Computed values

* bare (0001) facet of β-phase Si3N4, band of the antisymmetric Si-N stretch of N bonded to three Si (mixed with the skeletal bend at Si bonded to three C and N; the higher in wavenumber of 2 such; one mode per cell) at the reacting site after the step SiMe3(NMe2) → SiMe3* + NMe2*, cell covering 1.5 square nanometres: PBEsol (remark: not checked against measurements; the product may have lower forms; rough, from few k-points) integrated IR absorption intensity per cell, summed over both in-plane polarisations 810 km/mol
* silicon vacancy close to the Si(001)/Si2N2O interface, 0.9 Å into the Si from interface 2, at a site bonded to 1 N + 1 O + 2 Si: r2SCAN (remark: one site in one model; the carrier is trapped on other atoms nearby; a broken-symmetry spin state; the same calculation in HSE06 missed its lab check) effective electron correlation energy, U_eff, of the defect in charge state 0 0.70 eV